Computed values

[r2SCAN] Ga1 Mn5 Rh6 (space group Immm, #71): field gradient Vzz (Ga) = -0.30 ×10²¹ V/m², field gradient's asymmetry (Ga) = 0.47, quadrupole coupling size (Ga) = 1.22 MHz, highest NQR line (Ga) = 0.633 MHz
[r2SCAN] LiLaF4 (space group I41/a): field gradient Vzz (Li) = 0.082 ×10²¹ V/m², field gradient's asymmetry (Li) = 0.00, quadrupole coupling size (Li) = 0.079 MHz, highest NQR line (Li) = 0.040 MHz, field gradient Vzz (La) = -7.84 ×10²¹ V/m², field gradient's asymmetry (La) = 0.00
[r2SCAN] Al1 Ca2 Zn3 (space group Fmmm, #69): field gradient Vzz (Al) = 3.32 ×10²¹ V/m², field gradient's asymmetry (Al) = 0.03, quadrupole coupling size (Al) = 11.8 MHz, highest NQR line (Al) = 3.53 MHz
[r²SCAN+rVV10] NaAgPbCl4 (space group Imma): field gradient Vzz (Na) = 0.32 ×10²¹ V/m², field gradient's asymmetry (Na) = 0.16, quadrupole coupling size (Na) = 0.799 MHz, highest NQR line (Na) = 0.401 MHz, field gradient Vzz (Ag) = -6.00 ×10²¹ V/m², field gradient's asymmetry (Ag) = 0.34
[r2SCAN] As1 Pd1 Sc1 (space group P-62m, #189): field gradient Vzz (Sc) = -0.99 ×10²¹ V/m², field gradient's asymmetry (Sc) = 0.95, quadrupole coupling size (Sc) = 5.29 MHz, highest NQR line (Sc) = 1.02 MHz
[r2SCAN] B1 Ir4 Mg8 (space group Fd-3m, #227): field gradient Vzz (B) = 0.00 ×10²¹ V/m²
[r2SCAN] Pd5 Sb1 Zn2 (space group Fmm2, #42): field gradient Vzz (Zn) = -2.50 ×10²¹ V/m², field gradient's asymmetry (Zn) = 0.39, quadrupole coupling size (Zn) = 7.37 MHz, highest NQR line (Zn) = 2.15 MHz, field gradient Vzz (Sb) = 1.02 ×10²¹ V/m², field gradient's asymmetry (Sb) = 0.91
[r2SCAN] Ti6ZnSb2 (space group P-62m): field gradient Vzz (Zn) = -2.98 ×10²¹ V/m², field gradient's asymmetry (Zn) = 0.00, quadrupole coupling size (Zn) = 8.80 MHz, highest NQR line (Zn) = 2.64 MHz, field gradient Vzz (Sb) = 6.84 ×10²¹ V/m², field gradient's asymmetry (Sb) = 0.00
[r2SCAN] RbCu2H3 (space group Cmcm): field gradient Vzz (Rb) = 2.43 ×10²¹ V/m², field gradient's asymmetry (Rb) = 0.99, quadrupole coupling size (Rb) = 7.85 MHz, highest NQR line (Rb) = 4.52 MHz, field gradient Vzz (Cu) = 7.45 ×10²¹ V/m², field gradient's asymmetry (Cu) = 0.98
[r²SCAN+rVV10] indium(III) chloride (space group C2/m, #12): field gradient Vzz (In) = 0.96 ×10²¹ V/m², field gradient's asymmetry (In) = 0.08, quadrupole coupling size (In) = 18.0 MHz, highest NQR line (In) = 2.99 MHz
[r²SCAN+rVV10] C8H14AgNO5S (space group P-1, #2): field gradient Vzz (Ag) = -16.9 ×10²¹ V/m², field gradient's asymmetry (Ag) = 0.38, field gradient Vzz (N) = -4.92 ×10²¹ V/m², field gradient's asymmetry (N) = 0.82, quadrupole coupling size (N) = 2.43 MHz, highest NQR line (N) = 2.32 MHz
[r2SCAN] Cl7 Nb3 O5 Rb2 (space group C2/c, #15): field gradient Vzz (Rb) = -2.00 ×10²¹ V/m², field gradient's asymmetry (Rb) = 0.99, quadrupole coupling size (Rb) = 6.46 MHz, highest NQR line (Rb) = 3.72 MHz
[r2SCAN] Ca2 Ge1 Rh3 (space group R-3m, #166): field gradient Vzz (Ca) = 0.01 ×10²¹ V/m², field gradient Vzz (Rh) = -8.13 ×10²¹ V/m², field gradient's asymmetry (Rh) = 0.33, field gradient Vzz (Ge) = -8.44 ×10²¹ V/m², field gradient's asymmetry (Ge) = 0.00, quadrupole coupling size (Ge) = 40.0 MHz
[r2SCAN] Mg1 Rh1 Zr1 (space group P4/nmm, #129): field gradient Vzz (Mg) = 0.17 ×10²¹ V/m², field gradient's asymmetry (Mg) = 0.00, quadrupole coupling size (Mg) = 0.801 MHz, highest NQR line (Mg) = 0.240 MHz, field gradient Vzz (Zr) = 3.80 ×10²¹ V/m², field gradient's asymmetry (Zr) = 0.00
[r2SCAN] Pt5 Zn4 Zr1 (space group P4/mmm, #123): field gradient Vzz (Zr) = -3.81 ×10²¹ V/m², field gradient's asymmetry (Zr) = 0.00, quadrupole coupling size (Zr) = 16.2 MHz, highest NQR line (Zr) = 4.86 MHz
[r2SCAN] As2 Ba1 Ti2 (space group I4/mmm, #139): field gradient Vzz (Ba) = -9.87 ×10²¹ V/m², field gradient's asymmetry (Ba) = 0.01, quadrupole coupling size (Ba) = 56.3 MHz, highest NQR line (Ba) = 28.2 MHz, field gradient Vzz (Ti) = 4.49 ×10²¹ V/m², field gradient's asymmetry (Ti) = 0.03